Calculated properties

Task: estimate the HSE06 result for interstitial H near the interface of HfO2 on In-terminated InAs(001) (7.1 Å into the InAs from interface 2, the lower cation-terminated (001) face of InAs against HfO2, bonded to 1 As at charge +1, bonded to 1 In at charge -1) (remark: one site in one model; this method missed its lab check).
Answer: A_iso(115In) of the atom with the highest spin population, q = 0 3353.9 MHz

Q: What does TASK give for interstitial hydrogen close to the interface of o-HfO2(100) with amorphous SiO2 (depth of 0.7 Å in amorphous SiO2 from interface 1, 1 O neighbor(s) in charge state +1, 1 Si neighbor(s) in charge state -1) (remark: one site in one model; shallow levels aren't counted)?
A: The q_stable at E_F = E_VBM of orthorhombic HfO2 is 1 e and the stable charge q for E_F at the CBM of orthorhombic HfO2 is -1 e.

Task: estimate the r²SCAN result for the recoil ejection of SiBr from the surface of hydrogen-terminated silicon (100)-(2×1) with singly capped dimer atoms and 3.4 × 10¹⁴ cm⁻² of bromine in place of hydrogen (outward momentum normal to the surface imparted to the entire SiBr moiety, attached via 3 Si–Si bonds with its Si lying 2.07 Å beneath the topmost atom, 1.18 nm² simulation cell, 0 K) (remark: this method missed its lab check on differences between elements' cohesive energies).
Answer: rigid separation energy of neutral SiBr from the surface (no atoms relaxed) 6.40 eV

Task: estimate the DD-RSH-CAM result for a Sr-on-Nb substitution in B-Nb2O5 [No. 15].
Answer: maximum stable charge state, q_max 3 e and minimum stable charge q_min -3 e

Q: What does HSE06 on r²SCAN geometries give for an O atom (bonded to 2 Ga and 1 Zn; 2.81 Å from the defect) at an O vacancy holding two H (charge +2; as one H on metal and a hydroxyl; the missing O was bonded to 1 Ga and 3 Zn; nearest metals Zn at 1.8 Å, Zn at 1.9 Å, Ga at 2.2 Å, Zn at 2.9 Å and Ga at 3.3 Å) in amorphous In-Ga-Zn oxide (In:Ga:Zn = 1:3:2) (remark: such values missed their lab check; a learned potential made the glass)?
A: The ¹⁷O quadrupole coupling C_Q (eQV_zz/h) is 5.92 MHz.

Q: What does r²SCAN on HSE06 geometries give for a N antisite on the O site adjacent to a N antisite on the O site in sinoite (Si2N2O) (charge +1, spin 1/2, about Cs symmetry, nucleus: N with 1 N at 1.37 Å and 2 Si at 1.84 Å, part of the defect and with the most spin)?
A: The ¹⁴N quadrupole coupling constant e²qQ/h is 3.74 MHz and the atomic spin population (Voronoi partitioning) is 0.493 electrons.

Task: estimate the CCSD(T)//ωB97X-D3(BJ) result for ScHCl2 + SiH4 → ScH2Cl + SiH3Cl (gas-phase ligand exchange) (remark: not checked against measurements).
Answer: Δ_rH(298 K) 146.6 kJ/mol

Q: What does r²SCAN give for H in an interstitial position adjacent to a S-on-O substitution in α-quartz SiO2 (lowest-energy configuration for each charge state) (remark: not checked against measurements)?
A: The relaxation volume of the defect with charge +1, electron chemical potential at the VBM is 18.2 Å³, the V_rel (q = +1, E_F = CBM) is 33.1 Å³, the linear strain dependence of the formation energy under in-plane biaxial tension on (001), defect charge +1, Fermi level pinned at the valence band edge is -71 meV/%, the strain derivative of the defect formation energy for uniaxial stress along [100] (tensile strain positive), charge state +1, E_F at the VBM, minimum over defect orientations is -59 meV/% and the max. dE_f/dε over orientations (uniaxial stress ∥ [100], tensile ε > 0, q = +1, E_F = E_VBM) is -11 meV/%.

Q: What does r²SCAN-D4//ωB97X-D3(BJ) give for gaseous AsCl2(hmds) (name: (bis(trimethylsilyl)amino)dichloroarsine) (remark: not checked against measurements)?
A: The ionization energy without geometry relaxation is 8.65 eV, the adiabatic IP is 8.26 eV, the AEA is 1.73 eV and the VDE (anion) is 3.35 eV.

Q: What does transition-state theory with Eckart tunneling on PBE0-D3(BJ)//ωB97X-D3(BJ) give for the gas-phase abstraction Rh(MeCp)(chd) + Cl → Rh(cyclo[CH2CHCHCHCHCH])(MeCp) + HCl (chd: 1,3-cyclohexadiene) (remark: not checked against measurements; in ωB97M-V at 300 °C it's limited by collisions, so only an upper bound; overstated, as the saddle lies below the reactants)?
A: The log10(k_∞/cm³ molecule⁻¹ s⁻¹) at 100 °C is -9.4, the log10(k_∞/cm³ molecule⁻¹ s⁻¹) at 200 °C is -9.4, the log10(k_∞/cm³ molecule⁻¹ s⁻¹) at 300 °C is -9.3 and the log10(k_∞/cm³ molecule⁻¹ s⁻¹) at 400 °C is -9.3.

Q: What does r²SCAN ΔSCF on r²SCAN+rVV10 geometries give for a surface O atom (bonded to H and Zn, and to Zn of the adsorbate; 0.6 Å above the adsorbate-free surface's top heavy atom) beside the adsorbed product of the step O-ZnEt* + N2O → O-Zn(OEt)* + N2 (earlier: ZnEt2 binds at O-H and loses Et as C2H6) on hydroxylated wurtzite ZnO(0001), with 5.6 bridging OH per nm² (coverage 0.92 per nm²) (remark: its lab check passed, but had no case like this; the slab has an unscreened polarization field; the slab's own field lowers the top's lines by roughly 0.2 eV against the substrate's; the product may have lower forms)?
A: The binding energy E_b of the oxygen 1s level with respect to the vacuum level of the surface without adsorbates (calibrated to one measured line) is 534.84 eV, the O 1s BE shift from the substrate signal is 1.57 eV and the initial-state part of BE(O 1s) − BE(substrate O 1s) is 0.34 eV.

Q: What does HSE06 ΔSCF on r²SCAN+rVV10 geometries give for a Cl atom (in Cl3Hf; bonded to Hf; Cl-Hf 2.34 Å) of reacted HfCl4 (split into Cl3Hf (on Hf and O) and Cl (on Hf)) on clean amorphous HfO2 surface (adsorption density 0.84 nm⁻²) (remark: its lab check passed, but had no case like this; one small patch, and a learned potential made the glass; other products may be lower)?
A: The binding energy E_b of the chlorine 2p3/2 level with respect to the vacuum level of the surface without adsorbates (calibrated to one measured line) is 204.05 eV.